Simulation summary

At the r2SCAN level, Zr₃HfO [#146] shows a mean atomic volume of 18.9 Å^3/atom.

At the r2SCAN level, MoY₂O₅ [#62] shows a max. atomic moment of 1.10 μB, a saturation magnetization of 0.00 T and a FM stabilisation energy against the most favourable competing order of -12 meV per magnetic atom.

According to r2SCAN, InSr₄O₅ [#79] has a mean atomic volume of 16.8 Å^3/atom.

At the TASK level, Ti₃Y₂O₉ [#62] shows a calculated offset of the lowest direct gap above the band gap from the TASK meta-GGA of 0.05 eV.

According to RPBE against the same mixture relaxed again, In₂GeTe [#122] (compare: mixture) has an energy above the competing-phase mixture (RPBE) of 0.0 meV per atom.

According to HSEsol, GaBe₂CuTe₄ [#121] has a magnetic moment of 0.00 μB per atom.

According to r2SCAN, NiAs-type TiSb [P63/mmc] has a rigidity modulus of 47 GPa and an E of 120 GPa.

At the r2SCAN level, TaLi₅O₅ [#12] shows an ε_STH − ε_VBM of 2.28 eV and a self-trapping energy EST of a hole of 0.809 eV.

According to r2SCAN, Al₁₅Mg₂Ca₂(101̄4) surface [#166] has a surface energy per unit area of 0.86 J m-2.

At the r2SCAN level, Mo₄W₄V(001) surface [#69] shows an E_vac − EF of 4.63 eV.

At the r2SCAN level, Ga2GeSe [I-42d] shows a crystal density of 5.08 g cm⁻³, a signed distance to the hull of all other phases (positive above) of -8 meV per atom and an E_coh of 3.37 eV atom⁻¹.

At the r2SCAN level, Ge at infinite dilution in Al₃Hf₃C₅ [#194] shows a ΔH_sol(Ge on C site) of 1.97 eV, a ΔH_sol(Ge on C site) at saturation of 1.97 eV and a volume change per Ge atom substituting for C of 14.7 Å3.

According to r2SCAN, ZnPd₃(211) surface [#221] has a surface energy per unit area of 1.54 J m-2.

According to r2SCAN+rVV10, BiTl₂Ca(110) surface [#123] has an E_vac − EF of 3.71 eV.

At the r2SCAN level, Pd₅Ba(202̄1) surface [#191] shows an E_vac − EF of 3.72 eV.

According to r2SCAN+U, columbite-type V₂NiO₆ (remark: the magnetic order is undecided) has a magnetic moment of 0.22 μB per atom.

According to HSEsol, Sn₈Mg₈Sb₁₅Te [#5] has a magnetic moment of 0.00 μB per atom.

At the r2SCAN level, the (0001) surface of Cd2Ti3O8 [P63mc] (remark: may be polar) shows a surface energy per unit area of 0.95 J m-2.

According to r2SCAN+rVV10, FeUB₄ [#55] has a crystal density of 9.82 g cm⁻³, a signed distance to the hull of all other phases (positive above) of -10 meV per atom, an E_coh of 6.52 eV atom⁻¹ and a density of states at the Fermi level of 0.52 per eV per atom.

At the r2SCAN level, Mo3RuB3 [Cmcm] shows an E_form of -0.40 eV atom⁻¹.

According to r2SCAN, a neutral Ga vacancy in Ti6Ir7Ga16 [Fm-3m] (Ga-rich) has an E_form of 0.91 eV.

At the HSE06 level, ZrSmF₇ [#4] (remark: 4f levels left out) shows a calculated smallest valence-to-conduction band separation at the same k-point of 8.46 eV.

At the r2SCAN+U level, Co₇CdSr₁₆Te₈O₄₈ [#2] (remark: the magnetic order is undecided) shows a max. atomic moment of 2.62 μB, a saturation magnetization of 0.03 T and a FM stabilisation energy against the most favourable competing order of -12 meV per magnetic atom.

At the HSE06 level, ordered CuIn₀.₅Al₀.₅Se₂ [#82] shows a calculated smallest valence-to-conduction band separation at the same k-point of 1.50 eV, a crystal density of 5.19 g cm⁻³ and a signed distance to the hull of all other phases (positive above) of 3 meV per atom.